Task: estimate the r²SCAN result for a Zn atom (neighbours O at 1.90, 1.97 and 2.03 Å; H at 1.78 Å; nearest metal Zn at 3.01 Å; 1.78 Å from the defect) at an O vacancy holding two H (charge +2; as one H on metal and a hydroxyl; the missing O was bonded to 3 In and 1 Zn; nearest metals In at 1.8 Å, Zn at 2.0 Å, In at 2.4 Å, In at 2.6 Å and Ga at 3.5 Å) in amorphous InGaZnO4 (remark: not checked against measurements; a learned potential made the glass; includes a lasting rearrangement of the glass; without the cell's charged background, about 0.2 eV higher per unit of positive charge; with the core hole its sign may differ).
Answer: initial-state chemical shift of the Zn 1s binding energy from its mean in the defect-free film 1.47 eV and Zn 1s BE shift (initial state only, same atom, defective minus pristine) 1.01 eV